Computed values

Formula	Space group	Method	Remark	Mixing energy relative to LiNbFeSn and LiNbOsSn in the F-43m structure [meV per atom]
orthorhombic Li3Nb3Fe2OsSn3	Imm2, No. 44	N12-SX	doubtful: it includes the strain energy of another functional's geometry	8.118